Simulation summary

The (0001) surface of Ni14In7WTe14 (space group P63/m) was studied in r2SCAN meta-GGA (remark: on the W side of (0001), with the saddle 0.06 eV below the gas), where its DFT-r2SCAN reaction barrier for CH4 dissociation starting from the free molecule and clean surface equals 0.00 eV. Within r2SCAN meta-GGA, Tl3Sc5O12 (space group R3) is found to have a magnetic moment of 0.00 μB/atom. The (100) surface of Cu3Mn2Ta2O12 (space group Pn-3) was studied in r²SCAN+U, where its surface energy γ equals 1.76 J m-2. Within r2SCAN meta-GGA, the (11-21) surface of RuB (space group P-6m2) (remark: on (11−21), O next to Ru, H to B and Ru) is found to have a r2SCAN activation energy for dissociation of adsorbed H2O of 0.50 eV, a r²SCAN transition state energy for dissociative chemisorption of H2O of -0.37 eV and an adsorption energy ΔE_ads of H2O dissociated into neighboring fragments, calculated with r2SCAN of -0.87 eV. Ba31CaTi7SiN32 (space group P1, no. 1) was studied in HSEsol, where its calculated energy band gap equals 1.69 eV. CsScS2 (space group C2/c, no. 15) was studied in r2SCAN meta-GGA, where its magnetic moment equals 0.00 μB/atom. Within r2SCAN meta-GGA, Ni3In2S2 shandite is found to have a shear modulus μ of 41 GPa and a Young's modulus of 105 GPa. Within HSE06 hybrid DFT, Ge11RuSi12O48 (space group C2, no. 5) is found to have a calculated energy band gap of 3.01 eV.